We ran rev-vdW-DF2 on RhCp(CO)2 adsorbed on Rh(211) precovered with 1.7 (Cp) per nm² (slab area 1.78 × 10⁻¹⁴ cm² per cell) (remark: the layer rearranges into a higher form than its reference, and a lower one may exist; an adsorbate's ring lies on the surface, and has nearly left its metal; the search may have missed a lower arrangement of the layer) and found that its C–O bond length in the adsorbate is 1.19 Å.